crystal & space group & system & method & remark & result \\
\hline
cubic In$_3$Mg & Pm-3m, no. 221 & - & CHGNet 0.3.0 (machine-learned potential) & - & bulk elastic modulus 26 GPa \\
HfZr3S2Se6 & Pm & +3% uniaxial strain along [010] & GFN1-xTB (tight binding) & doubtful: it relaxed to a cell whose proportions differ from the given one's by over 8% & total energy per atom referenced to zero strain 4.425 meV per atom; uniaxial stress (tension positive) 1.927 GPa \\